Simulation summary

r²SCAN0 gives SrPd<sub>7</sub>ClF<sub>15</sub> in R3 a largest atomic moment of 1.53 μB, a magnetisation of 0.07 T and a lead of parallel spins over the best other order of -30 meV per magnetic atom.

r²SCAN+rVV10 gives a LaSbTe(001) slab in P4/nmm a work function of 5.46 eV.

r²SCAN+D4 predicts that Mg2FeRu(P2O7)2 in P-1 has a net moment of 0.00 μB/atom.

the study of a defect in DD-RSH-CAM (with r²SCAN+rVV10's lattice and size correction) gives I vacancy in CaI2 in P-3m1 a defect's acceptor level by DD-RSH-CAM, above the valence-band top of 5.01 eV, a defect's deepest level by DD-RSH-CAM, from the nearer band edge of 1.95 eV and an anion vacancy's donor level below the conduction-band bottom, by DD-RSH-CAM of 1.95 eV.

the study of adsorption in HSE06 (starting from r²SCAN+rVV10's structures) predicts that a Sr<sub>4</sub>SiTeSe(001) slab in Pnma (remark: at this coverage) has an adsorption energy of H by HSE06 of -0.26 eV.

r²SCAN+rVV10 predicts that HfSnN2 in R3m has a density of 8.78 g/cm³, an energy above competing phases of 303 meV/atom and a cohesive energy of 5.78 eV/atom.

r2SCAN meta-GGA gives Nd<sub>2</sub>Al<sub>2</sub>B<sub>9</sub> in I4/mmm an energy of formation of -0.48 eV/atom.

r²SCAN+rVV10 predicts that a KY<sub>2</sub>CuSe<sub>4</sub>(001) slab in Cmcm has a surface energy of 0.60 J/m2.

r2SCAN meta-GGA gives a TiPd<sub>4</sub>Zn<sub>3</sub>(001) slab in P2<sub>1</sub>/m (slab: large) an adsorption energy of O by r2SCAN of 0.67 eV, an adsorption energy of CO by r2SCAN of -0.96 eV and an adsorption energy of O less that of CO by r2SCAN of 1.63 eV.

r²SCANh gives CuV<sub>2</sub>O<sub>5</sub> in P-1 an energy of formation of -2.22 eV/atom.

r2SCAN meta-GGA predicts that NiAs-type platinum monobismuthide has a net moment of 0.00 μB/atom.

r²SCAN+rVV10 predicts that CsAl<sub>6</sub>O<sub>2</sub>N<sub>5</sub> in I-42m has a bulk modulus of 53 GPa.

HSE06 hybrid DFT gives Sr<sub>3</sub>Lu(BO<sub>3</sub>)<sub>3</sub> in P6<sub>3</sub> a net moment of 0.00 μB/atom.

r2SCAN meta-GGA predicts that Ir<sub>7</sub>Pd<sub>3</sub> in P-6m2 (NM calculation) has a computed band gap of 0.00 eV.

HSE06 hybrid DFT gives LuCuS2 in Pnma an energy of formation of -1.55 eV/atom.

the study of adsorption in BEEF-vdW (on RPBE's structures) predicts that a Pd<sub>2</sub>CuAl(112) slab in I4/mmm has a spread of the adsorption energy of H over BEEF-vdW's ensemble of 0.11 eV.

r2SCAN meta-GGA predicts that MgFe<sub>12</sub>Sn<sub>12</sub> in P6/mmm has a density of 7.89 g/cm³, a cohesive energy of 3.79 eV/atom and a states at Fermi level of 0.373 per eV per atom.

r2SCAN meta-GGA gives Na<sub>2</sub>CuN in P-3m1 a volume of 15.6 Å³/atom.

a learned potential, on a structure that the potential relaxed and DFT didn't predicts that Mo<sub>4</sub>Re<sub>5</sub>Zn<sub>6</sub> in P-3c1 has a volume by a learned potential, on a structure that it relaxed and DFT didn't of 14.92 Å³ per atom, a formation energy by a learned potential, on a structure that it relaxed and DFT didn't of 0.156 eV per atom and an energy above rivals by a learned potential, on a structure that it relaxed and DFT didn't of 187 meV per atom.

r2SCAN meta-GGA predicts that Hf3NbC4 in Cmmm has an energy of formation of -1.00 eV/atom.

HSE06 hybrid DFT gives ZnBe<sub>6</sub>O<sub>7</sub> in R3 a net moment of 0.00 μB/atom.

r²SCANh gives NaAcMg<sub>4</sub>Zn<sub>12</sub>N<sub>12</sub> in P312 an energy of formation of -0.31 eV/atom.

r²SCAN+DMFT at 1000 K with a U on the anions, paramagnetic, at long wavelengths predicts that AlVO<sub>3</sub> in R-3 (double counting: following, kelvin: 1000, wavelength: 633) has a long-wave refractive index by DMFT of 1.94.

r2SCAN meta-GGA predicts that AgAlSi2As4 in I-4 has a shear modulus of 40 GPa and a Young's modulus of 103 GPa.

HSE06 hybrid DFT gives ordered Mg<sub>0.75</sub>Zn<sub>0.25</sub>O in Pmn2<sub>1</sub> a complexity factor of the electrons in HSE06 of 1, an electron mass in HSE06, in the lightest direction of 0.35 mₑ, an electron mass in HSE06, in the heaviest direction of 0.36 mₑ, an assured complexity factor of the electrons in HSE06 of 1, an assured density-of-states mass of the electrons in HSE06 of 0.35 mₑ and a least vertical distance from the electrons' band to the next, near its edge, in HSE06, up to 5 eV of 3.86 eV.

r2SCAN meta-GGA gives the (10-10) surface of KGd2H2Se2 in P63/mmc a work function of 2.67 eV.

r2SCAN meta-GGA predicts that the (101) surface of ScZrCo2Si2 in P21/m has a work function of 3.42 eV.

r²SCAN+D4 gives TiMoTe<sub>4</sub> in Pm a shear modulus of 20 GPa and a Young's modulus of 51 GPa.

r2SCAN meta-GGA gives Zr<sub>20</sub>Sb<sub>12</sub>N<sub>3</sub>Te in C2/m (NM calculation) an energy of formation of -0.99 eV/atom.

r2SCAN meta-GGA gives the (111) surface of NaCuTiO3 in C2/m a surface energy of 0.53 J/m2.

r2SCAN meta-GGA gives Sc<sub>2</sub>N in R-3m a net moment of 0.00 μB/atom.

r²SCAN+rVV10 predicts that HgBe<sub>4</sub>Te<sub>5</sub> in C222 has a shear modulus of 32 GPa and a Young's modulus of 80 GPa.